DFT results

When the reaction O-AlMe2* + NH3 → O-AlMe(NH2)* + CH4 (co-reactant's ligand exchange; following O-H* + AlMe3 → O-AlMe2* + CH4; the grafted Al is bonded to one O and one OH of the surface) on α-cristobalite SiO2(101) with single silanols (one OH per surface Si) at 4.9 per nm² (1.63 nm² surface cell) is calculated with r²SCAN+rVV10, the lower bound on the imaginary mode frequency at the first-order saddle point is 744 cm^-1.